Simulation summary

SiO₂(101) (α-cristobalite, 4.9 single silanols/nm²), band of the C-C stretch of CH3 bonded to C (mixed with the N-C stretch of CH2 bonded to C and N; rock of CH3 bonded to C; the lower in wavenumber of 2 such; one mode per cell) at the reacting site before the step O-Hf(NEtMe)(OH)2* + H2O → O-Hf(OH)3* + HNEtMe (earlier: Hf(NEtMe)4 binds at O-H and loses NEtMe as HNEtMe, then H2O replaces the grafted group's NEtMe with OH, releasing HNEtMe (twice)), simulation cell of 1.6 nm² by r2SCAN+rVV10 => mean internuclear distance r of the bonds taking part in the stretch 1.526 Å, interatomic force constant along the bond axis, from the Cartesian Hessian 17.5 eV/Å², share of the assigned vibration in the band 35 %